First-principles data

We ran PET-OMat-S (machine-learned potential) on BaLaAu₂As₂ [No. 164] and found that its Voigt–Reuss–Hill shear modulus is 29.19 GPa, its Hill-averaged Young's modulus is 75.69 GPa, its elastic stiffness coefficient c11 is 113.4 GPa, its elastic stiffness coefficient c12 is 47.18 GPa, its elastic stiffness coefficient c13 is 40.93 GPa and its elastic stiffness coefficient c33 is 82.11 GPa.
When SrCa2Mg6N6 [P-31m] is calculated with PET-OMAD-S (machine-learned potential), the Voigt–Reuss–Hill shear modulus is 80.01 GPa, the Hill-averaged Young's modulus is 191.9 GPa, the largest normal-mode wavenumber at the simulation cell's Brillouin-zone center is 536.9 cm^-1, the formation energy referenced to the P-3m1 phases of SrMg₂N₂ and CaMg₂N₂ is 7.930 meV per atom, the polycrystalline Poisson's ratio ν (Hill average) is 0.199 and the polycrystalline longitudinal sound velocity is 8.070 km/s.